Computed values

Cd3Pb5Se4Sn2Te6 [C2] was studied in PET-OMAD-S (machine-learned potential), where its highest zone-center phonon frequency of the computed cell equals 138.6 cm^-1.